Q: What does PET-OMAD-S (machine-learned potential) give for In2Al2As3Sb (space group Amm2)?
A: The shear modulus (VRH average) is 26.92 GPa, the E_Hill is 69.49 GPa, the highest Γ-point phonon frequency of the simulation cell is 336.5 1/cm, the Poisson's ratio (Hill) is 0.291, the empirically estimated Vickers hardness is 4.065 GPa and the longitudinal sound speed in the polycrystalline material is 4.335 km/s.